{"formula": "cubic RbNa2Bi", "sg": "#225", "xc": "r2SCAN", "V/N [Å³/atom]": 32.1}
{"formula": "rhombohedral ordered PbGe0.5Si0.5", "sg": "#160", "xc": "PBEsol", "formation enthalpy [eV/atom]": 0.37}
{"formula": "CaHf2Pt3", "sg": "P4/mmm", "xc": "HSE06", "N(E) within ~0.2 eV of EF [states/eV per atom]": 0.398}
{"formula": "monoclinic ordered Cd0.5Hg0.25Zn0.25S", "sg": "#6", "case": "+3% isotropic strain within the (001) plane", "xc": "LDA", "hole eff. mass (directional harmonic avg.) [m0]": 0.268, "energy relative to the unstrained structure [meV per atom]": 11.72, "average in-plane stress (σxx + σyy)/2 (tensile > 0) [GPa]": 2.719}
{"formula": "monoclinic C5H8F4N2O", "sg": "#15", "case": "(001) biaxial strain, ε∥ = +1.5%, ε⊥ = 0", "xc": "r2SCAN+D3(BJ)", "remark": "doubtful", "average electron effective mass [m0]": 2.71}
{"formula": "trigonal BaCrPO6", "sg": "#149", "xc": "PBEsol", "K0 [GPa]": 122}
{"formula": "rhombohedral WRu4NiAl2", "sg": "#166", "xc": "LDA", "N(E) within ~0.2 eV of EF [states/eV per atom]": 0.707}
{"formula": "triclinic C46H44N6O2", "sg": "#2", "xc": "SevenNet-0+D3(BJ) (machine-learned potential)", "formation enthalpy [eV/atom]": -0.10}
{"formula": "tetragonal VNi7Ge2", "sg": "#139", "xc": "MACE-MPA-0 (machine-learned potential)", "elastic tensor component C44 [GPa]": 77.95, "polycrystalline Poisson's ratio ν (Hill average)": 0.343, "longitudinal acoustic velocity (polycrystalline average) [km/s]": 5.415, "transverse sound velocity vt of the polycrystalline aggregate [km/s]": 2.644, "elastic Debye temperature θD [K]": 379.0}
{"formula": "trigonal Co2ScO6", "sg": "#162", "xc": "r2SCAN-L", "net magnetic moment μ [μB/atom]": 0.33}
{"formula": "Ga2Al2NP3", "sg": "Cm", "xc": "GFN1-xTB (tight binding)", "elastic Debye temperature θD [K]": 428.0}
{"formula": "orthorhombic TiIrO4", "sg": "#65", "xc": "PBEsol+DMFT", "largest paramagnetic-state d-shell local moment at long times [Bohr magnetons]": 0.000, "largest instantaneous d-electron local moment [Bohr magnetons]": 1.157, "quasiparticle mass enhancement factor m*/mb": 1.004}